Computed values

Formula  Space group  Case  Method  Remark  Result
2H-MoTe2  P63/mmc  interstitial Li  HSE06 hybrid DFT  a lower state may be missing; a less sure level; this method missed its lab check  (+1/0) CTL above the VBM 0.98 eV; donor ionization energy (+1/0) 0.23 eV
4H-SiC  P63mc  Si-F pair (Si_C–F_i), on the quasi-cubic site of C, net spin 1 μB at charge +2 and 0 μB at charge +1, in a metastable form at charge +2  HISS  one charge is never the lowest (negative U); this method missed its lab check  (+2/+1) CTL above the VBM 0.29 eV; (+2/+1) CTL below the CBM 3.39 eV
rhombohedral BaTiO3  R3m  Mn on Ti's site  r²SCAN with HSE06 band edges  not converged with the cell's size; less sure for a partly filled d or f shell; a charge may not be stable; the host's gap is unsure; this method missed its lab check  (+3/+2) CTL above the VBM 0.60 eV; (+3/+2) CTL below the CBM 3.36 eV
corundum (Al2O3)  -  N dopant on an O site (N_O), net spin 0 μB at charge +1 and 1 μB at charge 0  r2SCAN meta-GGA  the spin is unsure; this method missed its lab check  (+1/0) CTL above the VBM 0.31 eV; donor ionization energy (+1/0) 6.84 eV
indium atom replacing sulfur in a free-standing 1T-HfS2 monolayer  -  -  r²SCAN+rVV10 with spin–orbit coupling  a shallow level, mostly set by the cell's size; depends on the cell's size; such values missed their lab check  (+1/0) CTL above the VBM 1.36 eV; donor ionization energy (+1/0) 0.21 eV; (+1/0) transition level referenced to vacuum -5.28 eV
freestanding monolayer h-BN with Pb substituted at the N site  -  -  r²SCAN+rVV10 with spin–orbit coupling  such values missed their lab check  (+2/+1) CTL above the VBM -1.73 eV; (+2/+1) transition level referenced to vacuum -7.77 eV; (+1/0) CTL above the VBM 1.16 eV; (+1/0) transition level referenced to vacuum -4.89 eV; acceptor ionization energy (0/-1) 3.54 eV; (0/-1) transition level referenced to vacuum -2.50 eV
bixbyite Y2O3  -  N dopant on an O site (N_O), net spin 1 μB at charge +4 and 2 μB at charge +3, in a metastable form at charge +3  r2SCAN meta-GGA  it has rearranged away from the named sites; one charge is never the lowest (negative U); a lower electronic state was found; this method missed its lab check  (+4/+3) CTL above the VBM 2.08 eV; (+4/+3) CTL below the CBM 2.59 eV
monoclinic HfO2  P21/c  N on O's site next to N on O's site, in its lowest form at each charge  r2SCAN meta-GGA  not checked against measurements  (+4/+3) CTL above the VBM 0.65 eV; d(ET − EV)/dp, +4/+3 level -20 meV/GPa; pressure dependence of the (+4/+3) level depth below EC, d(EC − ET)/dP 26 meV/GPa
Mo atom inserted into amorphous CaMgSi2O6  -  mean over cells' lowest sites  DD-PBE0 on r²SCAN geometries  not checked against measurements; a learned potential made the glass  (+4/+3) CTL above the VBM 2.65 eV; (+3/+1) CTL above the VBM 5.09 eV; (+1/0) CTL above the VBM 5.70 eV
zinc-blende ZnSe  F-43m  interstitial Pd atom (Pd_i)  HSE06 hybrid DFT  a lower state may be missing; less sure for a partly filled d or f shell; the host's gap may be too narrow; this method missed its lab check  (+1/0) CTL above the VBM 0.83 eV; donor ionization energy (+1/0) 1.59 eV
alpha-SnO  -  erbium dopant on a tin site  DD-RSH-CAM + a hydrogenic model with r²SCAN's band mass  an unsure finite-size correction; the host's gap may be too wide; this method missed its lab check; 4f levels left out  (+1/0) CTL above the VBM 0.55 eV
an adatom of Te on free-standing monolayer 2H-WSe2  -  -  r²SCAN+rVV10 with spin–orbit coupling  such values missed their lab check  acceptor ionization energy (0/-1) 1.61 eV; (0/-1) CTL below the CBM -0.20 eV; (0/-1) transition level referenced to vacuum -3.48 eV
Dy2O3  Ia-3  Rh replacing Dy, 8a site, CN = 6 (O), d_avg = 2.28 Å  DD-RSH-CAM  less sure for a partly filled d or f shell; the carriers may be the host's own; a charge may not be stable; the host's gap may be too wide  (+4/+2) CTL above the VBM 0.80 eV; (+4/+2) CTL below the CBM 5.92 eV
zinc-blende GaP  F-43m  Nb dopant on a Ga site (Nb_Ga)  r²SCAN with HSE06 band edges  less sure for a partly filled d or f shell  (+1/0) CTL above the VBM 0.55 eV; donor ionization energy (+1/0) 1.71 eV; acceptor ionization energy (0/-1) 2.13 eV; (0/-1) CTL below the CBM 0.13 eV
baddeleyite (ZrO2)  -  Mg-Y pair (Mg_Zr–Y_Zr), in its lowest form at each charge  DD-r²SCAN  its two charges lie on unlike sites or axes; not checked against measurements  acceptor ionization energy (0/-1) 1.44 eV; d(ET − EV)/dp, 0/-1 level 3 meV/GPa; pressure dependence of the (0/-1) level depth below EC, d(EC − ET)/dP -1 meV/GPa
monoclinic Ga2O3  -  Hf-Li pair (Hf_Ga–Li_Ga), in its lowest form at each charge  HSE06 hybrid DFT  not checked against measurements  acceptor ionization energy (0/-1) 1.15 eV; d(ET − EV)/dp, 0/-1 level -1 meV/GPa; pressure dependence of the (0/-1) level depth below EC, d(EC − ET)/dP 47 meV/GPa